Simulation summary

Experimentally, bulk TiO2 (rutile, P42/mnm) has a band gap of 3.0 eV. We ran HSE06 hybrid DFT on the (100) facet of rutile (titanium dioxide) (9.2 Å thin film) and found that its calculated band gap is 4.0 eV.
When the (110) surface of ZrTi2N3 (I4/mmm) (6.6 Å film) is calculated with DFT-LDA, the N(E) within ~0.2 eV of EF is 0.401 states/eV per atom.